Computed values

Hf3PdCu2Al3 (P-62m) by r²SCAN -> volume-normalized absorption cross section of a small nanosphere in water (400–700 nm) 14 μm²/μm³, volume-normalized absorption cross section of a small nanosphere in water (700–1350 nm) 5.3 μm²/μm³
AlCoFeCr (F-43m) by r²SCAN -> volume-normalized absorption cross section of a small nanosphere in water (400–700 nm) 12 μm²/μm³, volume-normalized absorption cross section of a small nanosphere in water (700–1350 nm) 2.9 μm²/μm³